Simulation summary

PBE+D3(BJ) gives Mg<sub>6</sub>SnZnSe<sub>8</sub> [C2/m] ((001)-plane biaxial strain: -2%) a computed band gap E<sub>g</sub> of 0.23 eV.
DFT (PBEsol) gives LiBiO<sub>3</sub> [R-3c] (external pressure of 2 GPa) a computed lowest direct band-gap energy E<sub>dir</sub> of 0.882 eV. In the lab, LiBiO3 (Pccn) at ambient pressure shows a band gap of 1.63 eV.
PET-OMat-S (machine-learned potential) gives Mg<sub>2</sub>CdZnO<sub>4</sub> [P3m1] (+2% biaxial strain parallel to (11-20), zero out-of-plane strain) an elastic strain energy of 8.042 meV/atom and an average of the two in-plane principal stresses (tension taken as positive) of 4.615 GPa.
PET-OMat-S (machine-learned potential) predicts that Ti<sub>6</sub>GaAlC<sub>2</sub> [P4/mmm] has a mean atomic volume of 14.5 A^3/atom.